First-principles data

According to r²SCAN, Ac1 Ge1 Ir1 O6 (space group #163) has an effective hole mass parallel to the ab plane of 1.9 m_0. At the r²SCAN level, F6 Rb1 Ta1 (space group #148) shows an effective hole mass parallel to the ab plane of 22 m_0 and an effective hole mass along the crystallographic c axis of 42 m_0.